α-cristobalite SiO<sub>2</sub>(101) surface with a single-silanol density of 4.9 nm⁻², reaction O-Co(C5H5)* + H2O + H2O → O-Co(OH)* + CpH + H2O (co-reactant's ligand exchange; following O-H* + CoCp2 → O-Co(C5H5)* + CpH; the grafted Co is bonded to one O and one OH of the surface), 1.63 nm² simulation cell by r2SCAN+rVV10 (remark: the reference surface isn't in its lowest form; the reference surface relaxed to a lower form) -> TS bond length r(Co–C), longest of 5 bonds broken in the reaction 2.09 Å, lower limit of the transition-state imaginary frequency 993 cm⁻¹